DFT results

vanadium(II) selenide (VSe) (P6_3/mmc, hexagonal) (+2% uniaxial strain along [0001]) was studied in r²SCAN (remark: not the ground state), where its mean transverse normal strain equals -0.540 %.